{"compound": "low-density amorphous structure of InGaZnO4 at 5.24 grams per cubic centimetre", "system": "In atom (bonded to 5 O; 3.60 Å from the defect) at an O vacancy (charge 0; the missing O was bonded to 1 In, 1 Ga and 1 Zn; nearest metals Ga at 1.5 Å, Zn at 1.7 Å, In at 2.3 Å, Zn at 3.0 Å and Zn at 3.2 Å)", "method": "LAK on r2SCAN geometries", "remark": "such values missed their lab check, which had only other elements; a learned potential made the glass; the structure isn't a minimum in HSE06", "¹¹⁵In C_Q [MHz]": -166}
{"compound": "MoP (molybdenum phosphide)", "space_group": "P-6m2", "system": "1/3[11-20](0001) slip", "method": "RPBE on r2SCAN geometries", "remark": "not checked against measurements", "γ_usf, relaxed parallel as well as perpendicular to the slip plane [mJ/m²]": 2051}